Simulation summary

## Ru$_{2}$ZrSi$_{2}$, slab cut parallel to the (100) plane, ≈8-Å-thick layer with the outermost Ru substituted by Ni, indices in the ordered crystal's lattice basis
DFT (r2SCAN) results
remark: doubtful
workfunction: 4.68 eV

## LaScNi2Si2 [P-3m1], (11-20) surface, 6.2 Å film
hybrid DFT (HSE06) results
workfunction: 3.76 eV

## (10$\bar{1}$0) Al$_{5}$PdY$_{3}$ surface [P$\bar{6}$2m], t$_{film}$ = 6.0 Å
DFT-PBEsol results
workfunction: 3.27 eV

## MnAl [Pmma], (100) surface, 8.5 Å film
DFT-PBEsol results
workfunction: 4.71 eV

## (110) Ir$_{4}$FeRu$_{4}$ surface [I4/mmm], t$_{film}$ = 11.3 Å
DFT-PBEsol results
workfunction: 5.26 eV

## (100) NiCoSi$_{2}$ surface [P2$_{1}$], t$_{film}$ = 13.2 Å
r2SCAN+rVV10 results
workfunction: 5.11 eV

## (110) GaPt$_{4}$Sc$_{5}$ surface [P4/mmm], t$_{film}$ = 9.3 Å
vdW-DF-C09 results
workfunction: 3.39 eV

## (101) CuAg$_{2}$ surface [P4/nmm], t$_{film}$ = 8.2 Å
DFT-PBEsol results
workfunction: 4.47 eV

## (110) Cu$_{7}$Ag surface [P4/mmm], t$_{film}$ = 7.4 Å
DFT-PBEsol results
workfunction: 4.60 eV

## LaIr2Ga2 [P4/nmm], (100) surface, 4.3 Å film
MS-PBEl results
workfunction: 3.59 eV

## (11$\bar{2}$0) Cu$_{2}$YLaSi$_{2}$ surface [P$\bar{3}$m1], t$_{film}$ = 8.3 Å
MS-PBEl results
remark: doubtful: the cells may differ in a second way, such as a distortion that only some of them made, so their differences needn't come from the stated change
workfunction: 3.33 eV

## (010) GaPt$_{2}$Zr$_{2}$ surface [C2/c], t$_{film}$ = 11.2 Å
vdW-DF2 results
workfunction: 4.21 eV

## (001) Pb$_{8}$Te surface [I4/mmm], t$_{film}$ = 7.5 Å
hybrid DFT (HSE06) results
workfunction: 3.81 eV

## (110) AlCoMn$_{2}$ surface [P4mm], t$_{film}$ = 6.0 Å
BEEF-vdW results
workfunction: 4.70 eV

## (100) RhCaSi surface [P4/nmm], t$_{film}$ = 4.1 Å
DFT-PBEsol results
workfunction: 3.36 eV

## (10$\bar{1}$0) Al$_{3}$CuAu$_{2}$Hf$_{3}$ surface [P$\bar{6}$2m], t$_{film}$ = 17.5 Å
DFT (LDA) results
workfunction: 3.84 eV

## (001) Y$_{6}$Mg$_{2}$C surface [C2/m], t$_{film}$ = 17.1 Å
DFT (r2SCAN) results
workfunction: 3.73 eV

## (110) ZnCuHfMg surface [F$\bar{4}$3m], t$_{film}$ = 4.5 Å
hybrid DFT (HSE06) results
workfunction: 3.87 eV

## (110) InZnLa$_{2}$ surface [P4/mmm], t$_{film}$ = 5.3 Å
vdW-DF2 results
remark: doubtful: the cells may differ in a second way, such as a distortion that only some of them made, so their differences needn't come from the stated change
workfunction: 3.33 eV

## (100) Cu$_{8}$Ge surface [I4/mmm], t$_{film}$ = 11.4 Å
vdW-DF3-opt1 results
workfunction: 4.67 eV

## (11$\bar{2}$0) CoFe$_{2}$ surface [P$\bar{6}$m2], t$_{film}$ = 3.6 Å
hybrid DFT (HSE06) results
remark: doubtful: the cells may differ in a second way, such as a distortion that only some of them made, so their differences needn't come from the stated change
workfunction: 3.54 eV

## AlNi$_{5}$, slab cut parallel to the (010) plane, ~11 Å slab cut parallel to {110} of the cubic parent structure, with Cu occupying the outermost Ni sites
DFT-PBEsol results
workfunction: 4.59 eV

## HfZrTaS6 [P312], sheet, 1 layer
rev-vdW-DF2 results
workfunction: 5.43 eV

## Sc2GaSn3, (001) film, about 8 Å thick (on the ordered crystal's own axes), with Zn for the outermost Sn
DFT (LDA) results
workfunction: 3.46 eV